DFT results

Within HSE06, the (100) surface plane of Ta-Nb-Mo compound TaNb₂Mo₃ (Cmm2) (slab thickness = 9.6 Å) is found to have an electron work function of 3.57 eV.
A neutral vacant Pt site (site 4 of 5) in W-Pt-Pd compound WPt₁₄Pd (P4/mmm) (32-atom supercell) was studied in LDA, where its density of electronic states g(E) within roughly 0.4 eV on either side of the Fermi level equals 1.183 states/eV per atom.
the titanium chromium aluminum nitride Ti₄CrAlN₂ (P6̄m2) was studied in HSE06, where its density of electronic states g(E) within roughly 0.2 eV on either side of the Fermi level equals 0.347 states/eV per atom, its spin polarisation near the Fermi level equals 24.48 % and its largest on-site spin moment equals 3.559 Bohr magnetons.
Within PBEsol, the (10-11) surface of Ni3Cu2 (R-3m) (8.5 Å film) is found to have a density of electronic states g(E) within roughly 0.2 eV on either side of the Fermi level of 1.219 states/eV per atom, a spin polarisation near the Fermi level of -67.98 % and a largest on-site spin moment of 0.702 Bohr magnetons.